TiW2 in Fd-3m, no. 227 by DFT (r2SCAN) => volume 17.2 Å^3/atom
GePb8C in R3m, no. 160 by hybrid DFT (HSE06) => calculated energy band gap 0.00 eV
TiSeTe in P6_3mc, no. 186 by DFT (r2SCAN) (remark: doubtful: it includes the strain energy of another functional's geometry) => formation energy -1.06 eV atom⁻¹
AuGaTe2 in P1, no. 1, (001) plane strained biaxially by +1% by PET-OMat-S+D3(BJ) (machine-learned potential) => lowest q = 0 optical phonon frequency ν_opt (minus sign if imaginary) 26.49 cm-1
LiAuH2 in R-3m, no. 166, uniaxial strain ∥ [0001]: +1.5% by DFT (PBEsol) => strain-induced change in total energy 0.655 meV/atom, stress along the uniaxial loading direction (positive for tension) 1.393 GPa
Hf5ZrO3 in P31m, no. 157 by hybrid DFT (HSE06) => lowest q = 0 optical phonon frequency ν_opt (minus sign if imaginary) 102.2 cm-1
ScInSSe in R3m by DFT (r2SCAN) => effective mass of electrons 0.48 m_e
BaHfP2O8 in C2/m, no. 12, uniaxial strain ∥ [001]: -1.5% by DFT (r2SCAN) => calculated Eg^dir 5.685 eV
Cs2SeCl4Br2 in I4/mmm, no. 139, (001) plane strained biaxially by +3% by DFT (r2SCAN) => volume 33.7 Å^3/atom
Mn2CoGa in F-43m by MS2 (remark: doubtful: the run may have ended in a false, metastable or unconverged electronic or spin state) => density of states within about 0.2 eV of the Fermi energy 0.286 states/eV per atom, average Fermi velocity 6.002 10⁵ m/s, DOS spin polarization near EF 68.45 %, largest local spin magnetic moment μ_spin 3.554 μ_B
Li2SiSe3 in Cc, no. 9 by DFT (PBEsol) (remark: doubtful) => effective mass of electrons 0.37 m_e
Lu3GaC in Pm-3m, no. 221 by HSE03 => volume 21.1 Å^3/atom